Simulation summary

HgPbSnO2Cl2 [Cm] by MS1 (remark: doubtful: the cell and its end members may not have kept one structure) -> energy of mixing from Pb2HgO2Cl2 and Sn2HgO2Cl2 in the C2/m structure -2.447 meV/atom